Be2Si5H10 (P-1) by r2SCAN => formation energy from the elements 0.00 eV per atom
Cu2BaO4 (I41/a) by r2SCAN+U => formation energy from the elements -1.38 eV per atom
Hf4Ba5S13 (I4/mmm) by HSEsol => formation energy from the elements -2.10 eV per atom
Ni5CoH3 (P31m) by r2SCAN => formation energy from the elements 0.05 eV per atom